When In6WO12 (#148) is calculated with LDA, the computed smallest direct gap is 2.129 eV.
We ran r²SCAN on Ga2PSb (#115) (P-4m2 ordering, 33% unlike pairs) and found that its computed smallest direct gap is 0.636 eV.
When SrCaF4 (#123) is calculated with HSE, the computed smallest direct gap is 9.146 eV.
We ran GW (G₀W₀@PBE) on HfZrO4 (P21) and found that its computed smallest direct gap is 5.370 eV.